DFT results

We ran DFT-LDA on HfO2 (polar orthorhombic Pca2₁) doped with Al on 12.5% of the cation sublattice and charge-balanced by vacancies on 3.12% of O sites (coherently strained (001) film, +2% biaxial, disorder represented by one Hf28Al4O62 quasirandom cell, single ferroelectric domain, 1-axis long, 3-axis parallel to the fluorite-referenced polarization) (remark: not checked against measurements; a more distorted form of the stress-free polar phase is lower) and found that its piezoelectric modulus e33 is -2.28 C m⁻², its piezoelectric modulus e31 is -1.81 C m⁻², its piezoelectric modulus e32 is -1.18 C m⁻², its piezoelectric modulus e15 is -0.15 C m⁻² and its piezoelectric modulus e24 is 0.54 C m⁻².

We ran DFT-LDA on perovskite-type SrTiO3 co-doped on the Ti sublattice with 1 Y and 1 Ta per 8 formula units (stress-free P1 cell, most stable ordering found, pseudocubic frame with a ≤ b ≤ c) (remark: the same calculation in PBEsol on the r2SCAN+rVV10 structure missed its lab check) and found that its electronic contribution to the permittivity along a is 5.56, its optical dielectric constant along the b axis is 5.55 and its electronic (ion-clamped) permittivity along c is 5.37.

We ran HSE06 hybrid DFT on a Hf atom (bonded to 5 O at 2.02 to 2.44 Å and 1 Hf at 3.73 Å; 2.1 Å from the defect's centre; 1.5 Å into the monoclinic HfO2 from the interface) at an O vacancy (charge -2; 1.8 Å into the monoclinic HfO2 from the interface) in a stack of monoclinic HfO2(001) film on an amorphous SiO2 substrate (remark: one small model of the interface) and found that its ground-state intrinsic atomic orbital (IAO) charge on the hafnium atom is 1.13 e.

We ran r²SCAN molecular dynamics on the recoil ejection of O from the surface of bare MgO(100) surface (kick 25° from the outward normal at a random open azimuth to the O atom, which has 5 O-Mg bonds to the surface and is outermost, 1.41 nm² cell at 0 K, one trajectory after a recoil of 13.17 eV) and found that its height of the O atom above its initial position at 5.06 fs is 0.57 Å, its height of the O atom above its initial position at 9.69 fs is 1.06 Å, its height of the O atom above its initial position at 14.81 fs is 1.55 Å, its height of the O atom above its initial position at 20.61 fs is 2.04 Å, its height of the O atom above its initial position at 27.19 fs is 2.52 Å and its height of the O atom above its initial position at 35.82 fs is 3.07 Å.

We ran r²SCAN with HSE06 band edges on a sodium-on-lithium substitution (NaLi) in ferroelectric TaLiO3 (each chemical potential set to the energy per atom of the pure element) (remark: not checked against measurements) and found that its E_form (EF at midgap) is 0.73 eV and its most stable charge state with the Fermi level at midgap is 0.00 e.

When an yttrium-on-germanium substitution (YGe) in cristobalite-like GeSe2 (I-42d, No. 122) is calculated with r²SCAN+rVV10, the r_min(Y–Se), charge state q = +1 is 2.71 Å, the magnitude of the Y displacement from its lattice site for defect charge +1 is 1.89 Å, the r_min(Y–Se), charge state q = -1 is 2.72 Å and the magnitude of the Y displacement from its lattice site for defect charge -1 is 0.03 Å.

When a 5-layer stack of BN in Ab Bc Ca Ab Ca stacking (sites labeled bottom to top, uppercase for anions and lowercase for cations) is calculated with HSE06 on r²SCAN+rVV10 geometries (remark: not checked against measurements), the mean electrostatic potential at the atomic positions in layer 2 referenced to that in layer 1 (bottom layer counted first) is 133.5 mV, the mean electrostatic potential at the atomic positions in layer 3 referenced to that in layer 2 (bottom layer counted first) is 119.0 mV, the mean electrostatic potential at the atomic positions in layer 4 referenced to that in layer 3 (bottom layer counted first) is 112.6 mV and the mean electrostatic potential at the atomic positions in layer 5 referenced to that in layer 4 (bottom layer counted first) is -128.9 mV.

When the gas-phase dissociative ionization e⁻ + YOBr → YBr + O⁺ + 2 e⁻ is calculated with B2GP-PLYP-D3(BJ)//ωB97X-D3(BJ) (remark: not checked against measurements), the thermochemical onset at 0 K is 20.33 eV.

When an O atom (bonded to 2 In and 1 Ga; 3.00 Å from the defect) at an O vacancy holding one H (charge -1; as H on metal; the missing O was bonded to 2 In, 1 Ga and 1 Zn; nearest metals Ga at 2.1 Å, In at 2.1 Å, Zn at 2.4 Å, In at 2.5 Å and In at 3.6 Å) in amorphous In-Ga-Zn oxide (In:Ga:Zn = 3:2:1) is calculated with r2SCAN meta-GGA (remark: such values missed their lab check; a learned potential made the glass; metals trap two of the electrons, and in HSE06 such forms are almost never as stable as charge +1; includes a lasting rearrangement of the glass), the C_Q (e²qQ/h) of ¹⁷O is 5.02 MHz and the ηQ is 0.28.

When an O atom (bonded to 3 Ga; 3.30 Å from the defect) at an O vacancy holding one H (charge -1; as H on metal; the missing O was bonded to 3 Ga; nearest metals Ga at 1.3 Å, Ga at 1.6 Å, Ga at 2.6 Å, Ga at 3.5 Å and Ga at 3.5 Å) in Ga2O3 in the amorphous state is calculated with LAK on r²SCAN geometries (remark: such values missed their lab check; a learned potential made the glass; metals trap two of the electrons, and in HSE06 such forms are almost never as stable as charge +1), the C_Q (e²qQ/h) of ¹⁷O is 5.38 MHz.

We ran r2SCAN meta-GGA on an O atom (bonded to 4 In at 2.10 to 2.42 Å) in In-Zn-O in the amorphous phase (In:Zn at. ratio 5:1) (pristine structure from quench run 1) (remark: such values missed their lab check; a learned potential made the glass) and found that its C_Q (e²qQ/h) of ¹⁷O is 2.99 MHz and its ηQ is 0.34.

We ran rev-vdW-DF2 with HSE06 band edges on a hydrogen-on-oxygen substitution (HO) in hexagonal La2O3 (P-3m1, No. 164) (Wyckoff 1a site with 6 La + 6 O neighbours, mean distance 2.94 Å, chemical potentials set to the elemental phases) (remark: a lower state may be missing; not checked against measurements) and found that its E_form (EF at midgap) is 3.84 eV and its most stable charge state with the Fermi level at midgap is 1 e.

When SnCo4Sb12 (Im-3, No. 204) (crystal structure from r2SCAN) is calculated with r²SCAN + SOC + Boltzmann transport with a constant relaxation time (remark: the same calculation in r2SCAN missed its lab check on Hall coefficients for a constant mean free path), the ordinary RH (295 K, B → 0) is -3.21 ×10⁻¹⁰ m³/C.

We ran PBEsol + dilute-defect thermodynamics with r²SCAN vibrations on Ti on Al's site in Al2Ti (Cmmm) (site of multiplicity 2 and symmetry mmm, lowest such form found, with the a axis shorter than b) (remark: not checked against measurements) and found that its log10 of the equilibrium defect concentration per lattice site at 400 °C in the stoichiometric crystal is -8.2, its lg cd at thermal equilibrium, 400 °C, +0.2 at.% Al off stoichiometry, cd per lattice site is -13.6 and its lg cd at thermal equilibrium, 400 °C, +0.2 at.% Ti off stoichiometry, cd per lattice site is -2.7.

When the reaction CH2CH* → CH2C* + H* on Ru/Si-terminated CsCl-type RuSi(110) is calculated with harmonic transition-state theory on RPBE//rev-vdW-DF2, the base-10 logarithm of the forward reaction rate constant in s⁻¹ at 200 °C is 10.8, the base-10 logarithm of the forward reaction rate constant in s⁻¹ at 300 °C is 11.2, the base-10 logarithm of the forward reaction rate constant in s⁻¹ at 400 °C is 11.5 and the lg(k_rev/s⁻¹) at 300 °C, site-normalised, unit coverages is 10.8.

We ran r²SCAN+rVV10 on the reaction C2H5O* + H2O → EtOH + OH* at a full inhibitor layer of ethanol (bound by EtOH + OH* → C2H5O* + H2O; 4.1 per nm²) on non-crystalline TiO2 with 4.1 surface OH groups per square nanometer (lateral cell area: 1.46 nm²) (remark: one patch of a glass that a learned potential made) and found that its transition-state Bader charge of the reacting Ti atom is 2.35 e and its transition-state Bader charge of the reacting H atom is 0.62 e.

We ran optB88-vdW//rev-vdW-DF2 on the reaction cyclo[CCCHCH(O)CHCH]* + O* → cyclo[CCCCHCH(O)CH]* + OH* on Mo(110) (remark: not checked against measurements) and found that its reaction energy relative to isolated adsorbed species, without coadsorbate interactions is 1.48 eV.

When a C atom (bonded to 3 H and C) of intact adsorbed Si(nPr)Cl3 on pristine TiN(100) (surface concentration Γ = 0.86 nm⁻²) is calculated with RPBE ΔSCF on r²SCAN+rVV10 geometries (remark: its lab check passed, but had no case like this; at best metastable, as a reacted form is lower; a bond of the surface opens; the hole is probably overscreened in this small cell), the binding energy Eb of the carbon 1s level with respect to the Fermi energy after calibration to one experimental line is 285.94 eV.

When the gas-phase dissociative electron attachment e⁻ + AlCl3(NHMe2) → AlCl3⁻ + HNMe2 is calculated with CCSD(T)//ωB97X-D3(BJ) (remark: not checked against measurements), the thermochemical onset at 0 K is 0.56 eV.

When Au on Ni's site next to a vacancy of Ni in MnP-type NiSi (Pnma) (in the lowest form on its migration path) is calculated with r2SCAN meta-GGA (remark: a rival form or path lies close; not checked against measurements), the V_rel is 6.4 Å^3.

We ran ωB97X-D3(BJ) on gaseous MoH(CO)4 (name: tetracarbonylhydridomolybdenum) and found that its Hirshfeld charge q(Mo) is 0.33 e, its Hirshfeld charge q(H) is -0.06 e, its lowest CO ligand charge (Hirshfeld) is -0.08 e, its highest Hirshfeld charge on any carbonyl ligand is -0.06 e, its Mo Hirshfeld spin population is 0.66 and its H Hirshfeld spin population is 0.00.

We ran r²SCAN+rVV10 on the reaction Al(NH3)2* + 3 F* → Al vacancy + AlF3(NH3)2(g) at a top Al atom (originally bonded to 2 O and 2 F) on a-Al2O3 surface, F surface density 7.2 nm⁻² (lateral cell area of 1.11 nm²) (remark: not checked against measurements; a state may be metastable; one patch of a glass that a learned potential made; the surface is metastable, as it has a lower form) and found that its E_des of the etch product is 3.04 eV.

We ran r2SCAN meta-GGA on an O vacancy near the interface of Hf0.5Zr0.5O2/SiO2 on the Si(001) substrate (0.8 Å into the amorphous SiO2 from interface 3, the second interface of SiO2 with Hf0.5Zr0.5O2, at a site bonded to 1 Hf + 1 Si + 1 Zr) (remark: one site in one model; shallow levels aren't counted; the defect moves or rebonds away from this site) and found that its stable charge state throughout the Si band gap is 0.00 e.

When gold diffusing by the vacancy mechanism in AlNi (Pm-3m, No. 221) (substitutional on the Ni site, paired with V_Ni) is calculated with r2SCAN meta-GGA (remark: not checked against measurements; an upper bound; activation energies built on it missed their lab check), the activation energy for migration in three dimensions is 2.78 eV and the E_saddle,max (solute hops) − E_min (solute–vacancy pair) is 2.29 eV.

When a titanium-on-hafnium substitution (TiHf) in ferroelectric orthorhombic HfO2 (M_tot = 1 μ_B at q = -1, M_tot = 2 μ_B at q = -2) is calculated with r2SCAN meta-GGA (remark: such values missed their lab check), the 0 K emission peak width (FWHM) for capture of a VBM hole by the -2 charge state is 0.53 eV.

We ran ωB97M-V//PBE0-D3(BJ) on the gas-phase reaction HfCl(OiPr)3 → Hf(OiPr)3 + Cl (remark: not checked against measurements) and found that its bond-breaking enthalpy at 298 K is 529.5 kJ/mol, its Gibbs energy change on reaction at 298 K and 1 bar is 484 kJ/mol, its Gibbs energy change on reaction at 500 K and 1 bar is 452 kJ/mol and its Gibbs energy change on reaction at 700 K and 1 bar is 420 kJ/mol.

We ran r²SCAN ΔSCF on r²SCAN+rVV10 geometries on a surface Si atom (bonded to 3 O, and to C of the adsorbate; 1.4 Å below the adsorbate-free surface's top heavy atom) beside reacted InMe3 (split into C2H6In (on O) and CH3 (on Si)) on dehydrated amorphous SiO2 surface exposing strained silicon atoms and bearing 1.4 free OH groups per square nanometer (surface concentration Γ = 0.69 nm⁻²) (remark: its lab check passed, but had no case like this; one small patch, and a learned potential made the glass; the surface is metastable, as it has a lower form; other products may be lower) and found that its silicon 2p3/2 ionisation energy referred to the adsorbate-free surface's vacuum level after calibration against a single measured line is 108.45 eV, its XPS chemical shift of Si 2p3/2 from the substrate component is -0.36 eV, its initial-state part of BE(Si 2p3/2) − BE(substrate Si 2p3/2) is -0.27 eV and its ΔBE_final(Si 2p3/2) vs. substrate peak is -0.09 eV.

When SiMe3(NHSiMe3) adsorbed on bare Pt(111) (coverage 0.94 per nm², reacted: split into Si2C5H16N (on Pt) and CH3 (on Pt), 1 Si-C bond opened) is calculated with r²SCAN+rVV10 (remark: this method missed its lab check; other products may be lower), the reactive adsorption energy from the gas (negative if exothermic) is -2.51 eV.

When the gas-phase reaction FeI3 → FeI2 + I is calculated with ωB97M(2)//PBE0-D3(BJ), the bond-breaking enthalpy at 298 K is 143.9 kJ/mol.

When atomic H adsorbed on 4H-SiC(0001), with one H on each top Si atom (at an adsorbate coverage of 1.02 per square nanometre) is calculated with ωB97M-V//r²SCAN+rVV10 (remark: not checked against measurements; at best metastable, as a reacted form is lower in r2SCAN+rVV10; a bond of the surface opens), the adsorption energy, negative when adsorption is favourable is 0.09 eV and the adsorption energy E_ads, with ½ E(H2) as the adsorbate reference is 2.44 eV.

We ran r²SCAN-D4//ωB97X-D3(BJ) on the reaction MoF3Cl2(g) + e⁻ → MoF2Cl2⁻(g) + F(g) (remark: not checked against measurements) and found that its thermochemical onset at 0 K is 1.65 eV.

When a surface Ru atom (bonded to 9 Ru, and to O and C of the adsorbate; level with the adsorbate-free surface's top heavy atom; one of 2 alike) beside intact adsorbed RuCpEt(CO)2 on pristine Ru(0001) (surface concentration Γ = 0.99 nm⁻²) is calculated with r²SCAN ΔSCF on r²SCAN+rVV10 geometries (remark: its lab check passed, but had no case like this; at best metastable, as a reacted form is lower), the binding energy Eb of the ruthenium 3d5/2 level with respect to the Fermi energy after calibration to one experimental line is 279.88 eV, the XPS chemical shift of Ru 3d5/2 from the substrate component is -0.11 eV, the initial-state part of BE(Ru 3d5/2) − BE(substrate Ru 3d5/2) is -0.08 eV and the ΔBE_final(Ru 3d5/2) vs. substrate peak is -0.03 eV.